Calculated properties

r2SCAN+rVV10 gives Ba4InSb4 in P42/nmc a computed band gap E_g of 0.00 eV.
HSE06 gives SnPdMg₂ in P4/mmm, no. 123 a computed band gap E_g of 0.00 eV.
r2SCAN predicts that YSeS in P21/c has a computed band gap E_g of 0.00 eV.
r2SCAN gives Pt₃Zr₃As₄ in I4̄3d, no. 220 a computed band gap E_g of 1.30 eV.
HSE06 gives Pm₂PrLi₃Te₆ in C2/m, no. 12 (remark: 4f levels left out) a computed band gap E_g of 1.32 eV.
HSE06 gives UOSe in P4/nmm a computed band gap E_g of 0.71 eV.
r2SCAN gives Pd₂Rh₅Mn in I4/mmm, no. 139 a computed band gap E_g of 0.00 eV.
HSE06 gives CuGaTe2 in R3m a computed band gap E_g of 0.00 eV. Measurements on CuGaTe2 (chalcopyrite, I-42d) find a band gap of 1.2 eV (300 K).
r2SCAN+U predicts that Mn₆O₇F₅ in Amm2, no. 38 has a computed band gap E_g of 0.92 eV.
HSE06 gives HfCl₂F₂ in P2/c, no. 13 a computed band gap E_g of 5.99 eV.
HSE06 gives PtSi₄P₄ in P1, no. 1 a computed band gap E_g of 0.35 eV.
r2SCAN+U predicts that Pt₃NiK₂O₆ in R3̄m, no. 166 has a computed band gap E_g of 0.00 eV.